PBE gives SrAg4PbO4 (C2) (-3% biaxial strain in the (010) plane) a strain energy per atom of 7.473 meV atom⁻¹ and a ⟨σ∥⟩ (tension positive) of -2.061 GPa.

BLYP+D3 gives Cd2Mg2O7Zn3 (#160) (-2.4% biaxial strain in the (0001) plane) a strain energy per atom of 9.061 meV atom⁻¹ and a ⟨σ∥⟩ (tension positive) of -4.597 GPa.

r2SCAN predicts that MgO (Fm-3m) (-0.8% uniaxial strain along [111]) has a strain energy per atom of 0.780 meV atom⁻¹ and a uniaxial stress σ (positive in tension) of -2.931 GPa.

PET-OMat-S+D3(BJ) (machine-learned potential) predicts that NiRuSi2 (#4) (-3.6% biaxial strain in the (001) plane) has a strain energy per atom of 38.51 meV atom⁻¹ and a ⟨σ∥⟩ (tension positive) of -15.19 GPa.